Q: What does r²SCAN+rVV10 give for anti-Ruddlesden-Popper Bi2Ba4O?
A: The density is 6.32 g/cm³, the energy above competing phases is -56 meV/atom and the cohesive energy is 4.12 eV/atom.

Task: estimate the r²SCAN result for the (-111) surface of Ba8W7N24Se (space group P1) (remark: may be polar).
Answer: surface energy 0.45 J/m2

Q: What does r²SCAN+U give for Ni2TiO4 (nickel titanium oxide) (space group Fd-3m, #227)?
A: The bulk modulus is 196 GPa.

Q: What does r²SCAN give for FePd15Se32 (iron palladium selenide) (space group P-1, #2)?
A: The bulk modulus is 54 GPa.

Task: estimate the r²SCAN result for Sn8Cd3Be4TcP16 (space group I-4, #82).
Answer: density 4.48 g/cm³, energy above competing phases 98 meV/atom, cohesive energy 3.45 eV/atom and states at Fermi level 0.18 per eV per atom

Task: estimate the r²SCAN result for a (10-10) slab of Li5MgPb3 intermetallic (space group P63/mcm, #193).
Answer: surface energy 0.47 J/m2

Q: What does HSE06 give for Cu3In2GaSe6 (copper indium gallium selenide) (space group C2, #5)?
A: The computed least direct gap is 1.00 eV, the density is 5.57 g/cm³ and the energy above competing phases is 3 meV/atom.

Task: estimate the r²SCAN+U result for MnZrO3 (space group R3c).
Answer: mean linear thermal expansion at 300 K in the full quasi-harmonic approximation by r2SCAN+U 7.1 10⁻⁶/K and share of the positive part of the expansion at 300 K that modes with a negative Grüneisen parameter cancel, by r2SCAN+U 0.00 %

Task: estimate the r²SCAN+rVV10 result for a (001) slab of stannite-type SnCdCu2Se4.
Answer: surface energy 0.40 J/m2

Task: estimate the HSE06 result for CuHgInTe3 (copper mercury indium telluride) (space group Cm, #8).
Answer: complexity factor of the holes in HSE06 0.9, hole mass in HSE06, in the lightest direction 0.24 mₑ, hole mass in HSE06, in the heaviest direction 0.89 mₑ, least vertical distance from the holes' band to the next, near its edge, in HSE06 0.02 eV, assured complexity factor of the holes in HSE06 0.9 and assured density-of-states mass of the holes in HSE06 0.36 mₑ

Q: What does r²SCAN give for MnCoB3 (manganese cobalt boride) (space group Cmcm, #63)?
A: The energy of formation is -0.29 eV/atom.

Task: estimate the r²SCAN result for a (10-3) slab of Zr9O2N4 (space group C2/m, #12).
Answer: work function 3.09 eV

Q: What does r²SCAN give for the (010) surface of ZrAu4 (space group Pnma)?
A: The surface energy is 1.14 J/m2.

Task: estimate the r²SCAN result for a (201) slab of Ac2Au2Pb intermetallic (space group P4/mbm, #127) (slab: large).
Answer: adsorption energy of H by r2SCAN -0.367 eV

Task: estimate the r²SCAN result for a (10-11) slab of CaY2Ga6 intermetallic (space group P6/mmm, #191).
Answer: work function 3.53 eV

Task: estimate the r²SCAN result for Y4Mo4O11 (yttrium molybdenum oxide) (space group Pbam, #55).
Answer: density 6.36 g/cm³, energy above competing phases -43 meV/atom and cohesive energy 6.65 eV/atom

Task: estimate the r²SCAN+rVV10 result for Fe8Al3 intermetallic (space group R-3m, #166).
Answer: net moment 1.76 μB/atom

Task: estimate the r²SCAN result for CrTaO4 (chromium tantalum oxide) (space group I41md, #109).
Answer: energy of formation -2.83 eV/atom

Task: estimate the r²SCAN result for a (01-18) slab of MnCo2Ga4 intermetallic (space group R-3m, #166).
Answer: work function 4.65 eV

Task: estimate the r²SCAN result for a neutral O vacancy in Ca3MoO6 (space group R-3) (O-rich).
Answer: defect formation energy 5.18 eV

Task: estimate the DD-RSH-CAM result for Sc2Ti2O7 (scandium titanium oxide) (space group Fd-3m, #227).
Answer: computed band gap 4.80 eV

Q: What does r²SCAN, against HSE06's band edges give for interstitial Ca in Ca2Ge7O16 (space group P-4b2)?
A: The defect's deepest level, from the nearer band edge is 0.50 eV.

Task: estimate the HSE06 result for Ba2C4O4N4 (space group P-1, #2).
Answer: computed band gap 6.04 eV

Task: estimate the r²SCAN result for a (0001) slab of Er6MnBi2 intermetallic (space group P-62m, #189).
Answer: surface energy 1.12 J/m2

Q: What does r²SCAN+rVV10 give for Ag3Sn4Se8 (silver tin selenide) (space group C2/m, #12)?
A: The volume is 23.9 Å³/atom.

Task: estimate the PBE0 result for Ca2LaAgF8 (calcium lanthanum silver fluoride) (space group I4/mmm, #139).
Answer: energy of formation -3.67 eV/atom

Q: What does a fit to the RPA's screening (on r²SCAN's bands) give for Sn2Zn2SbP3 (space group C2, #5)?
A: The inverse range of the screening is 1.20 Å⁻¹.

Task: estimate the r²SCAN result for a (0001) slab of Lu3In intermetallic (space group P63/mmc, #194).
Answer: surface energy 1.06 J/m2

Q: What does a search for surface states (r²SCAN) give for YGaN2 (yttrium gallium nitride) (space group Pna21, #33) (face: (1 0 0))?
A: The computed part of the gap that surface states fill is 0.91 eV, the computed reach of filled surface states into the gap is 0.22 eV and the computed reach of empty surface states into the gap is 0.69 eV.

In experiments on Ni (Fm-3m), the cohesive energy is 4.46 eV per atom. In experiments on Ni (fcc, Fm-3m), the density is 8.908 g/cm³.
Q: What does r²SCAN give for Ni (space group Fm-3m) (no spin)?
A: The density is 9.40 g/cm³, the cohesive energy is 4.51 eV/atom and the states at Fermi level is 3.419 per eV per atom.

Q: What does r²SCANh give for AlBi7Ge6O24 (space group R3, #146)?
A: The computed band gap is 4.79 eV.

Q: What does r²SCAN give for CaMg9Au2 intermetallic (space group I41/amd, #141)?
A: The energy of the cheapest swap of two unlike atoms is 0.53 eV.